Simulation summary

r2SCAN gives AgPt8Fe2 (C2/m, No. 12) a Js of 0.65 T and a spin polarization P at the Fermi energy of -27 %.